Formula & Space group & Case & Theory & Work function [eV] \\
\hline
hexagonal AcRhSb & P-6m2, no. 187 & (11-22) surface & r2SCAN & 3.48 \\